First-principles data

| formula | symmetry | theory | modulus of rigidity (G) [GPa] | E [GPa] |
|---|---|---|---|---|
| cubic MnSc2O4 | Fd-3m | DFT-r2SCAN | 68 | 179 |